DFT results

At the r2SCAN level, AgBiSiSe4 (I-4, No. 82) (on the lattice of AgInSiSe4) shows a calculated band gap of 0.69 eV.
According to r2SCAN, tetragonal BaWO4 (-1% biaxial strain in the (100) plane) has a calculated band gap of 5.11 eV.